InTi<sub>2</sub>Sb<sub>3</sub> (P-4m2, no. 115) by DFT-r2SCAN -> resistivity × MFP, worst axis 83.2 ×10⁻¹⁶ Ω m²
Pd5PtAs (P4/mmm) by DFT-r2SCAN -> resistivity × MFP, worst axis 12.7 ×10⁻¹⁶ Ω m²
Ba2Ni5Ge3 (Ibam) by DFT-r2SCAN -> resistivity × MFP, worst axis 165 ×10⁻¹⁶ Ω m²
IrSr<sub>3</sub>Ba (P2<sub>1</sub>, no. 4) by r²SCAN+rVV10 -> resistivity × MFP, worst axis 60.5 ×10⁻¹⁶ Ω m²
Ag<sub>3</sub>Mg<sub>6</sub>Sr<sub>2</sub> (P-62m, no. 189) by DFT-r2SCAN -> resistivity × MFP, worst axis 15.9 ×10⁻¹⁶ Ω m²
Cu<sub>2</sub>TiP (I4<sub>1</sub>/amd, no. 141) by DFT-r2SCAN -> resistivity × MFP, worst axis 24.0 ×10⁻¹⁶ Ω m²
Ga<sub>2</sub>Zn<sub>5</sub>Au<sub>5</sub> (P-1, no. 2) by DFT-r2SCAN -> resistivity × MFP, worst axis 17.3 ×10⁻¹⁶ Ω m²
ErTiGe (P4/nmm) by DFT-r2SCAN -> resistivity × MFP, worst axis 70.9 ×10⁻¹⁶ Ω m², transport spin polarisation -12 %
Zn<sub>11</sub>CuHf (C2/m, no. 12) by DFT-r2SCAN -> resistivity × MFP, worst axis 22.9 ×10⁻¹⁶ Ω m²
Zr<sub>5</sub>O<sub>2</sub> (C2/c, no. 15) by DFT-r2SCAN -> resistivity × MFP, worst axis 47.1 ×10⁻¹⁶ Ω m²
Co<sub>3</sub>Sc<sub>2</sub>Si (R-3m, no. 166) by DFT-r2SCAN -> resistivity × MFP, worst axis 20.0 ×10⁻¹⁶ Ω m², transport spin polarisation 78 %
GaAu<sub>2</sub>Ca (P6<sub>3</sub>/mmc, no. 194) by DFT-r2SCAN -> resistivity × MFP, worst axis 22.9 ×10⁻¹⁶ Ω m²
Ba3Zn8 (Immm) by DFT-r2SCAN -> resistivity × MFP, worst axis 28.0 ×10⁻¹⁶ Ω m²
Ag<sub>3</sub>CuSc<sub>2</sub> (P4mm, no. 99) by DFT-r2SCAN -> resistivity × MFP, worst axis 22.4 ×10⁻¹⁶ Ω m²
In<sub>3</sub>RuNb<sub>12</sub> (Pmmm, no. 47) by DFT-r2SCAN -> resistivity × MFP, worst axis 20.9 ×10⁻¹⁶ Ω m²
Sn<sub>2</sub>Ni<sub>4</sub>Sc<sub>3</sub>Si<sub>2</sub> (Immm, no. 71) by DFT-r2SCAN -> resistivity × MFP, worst axis 32.6 ×10⁻¹⁶ Ω m²